Calculated properties

- YIn3 on β-Ga2O3(100): r2SCAN with HSE06 band edges (remark: this method failed its lab check) Schottky barrier to the conduction band 0.20 eV, Schottky barrier to the valence band 3.99 eV
- tetragonal Cu2S(101) with a cubic CdS(110) overlayer: r2SCAN+rVV10 with HSE06 band edges valence band lineup (film measured from the substrate) -1.03 eV, conduction band lineup (film measured from the substrate) -0.24 eV [measured: the interface of CdS with Cu2S: conduction band offset = 0 eV (in size, XPS)]
- Fm-3m AgBr(100) on C2/m In2Si2O7(110): r2SCAN+rVV10 work of separation per unit area 0.59 J/m², shortest interfacial contact distance 2.44 angstrom, dipole potential step across the interface -0.05 eV
- junction between GaSb and In0.25Al0.6875Ga0.0625P0.3125Sb0.6875 grown on GaSb(110): HSE06 + SOC conduction band lineup (second layer measured from the first layer) 0.310 eV, valence band lineup (first layer measured from the second layer) 0.492 eV, calculated Eg(first layer) 0.593 eV, calculated Eg(second layer) 1.395 eV